DFT results

| Formula | Space group | Functional | Remark | Mixing enthalpy with respect to Fm3̄m Mg₆HfO₈ and Fm3̄m Cd₆HfO₈ [meV atom⁻¹] |
|---|---|---|---|---|
| magnesium cadmium hafnium oxide Mg₃Cd₃HfO₈ | C2/m, #12 | r2SCAN+D3(BJ) | doubtful: it includes the strain energy of another functional's geometry | 74.01 |